First-principles data

Compound; Space group; Case; Functional; Remark; Average DOS within approximately ±0.2 eV of the Fermi level [states/eV per atom]
Si2C3; Imma; at 9 GPa; DFT-PBEsol; doubtful: the k-mesh, or the interpolation on it, may be too coarse; 0.242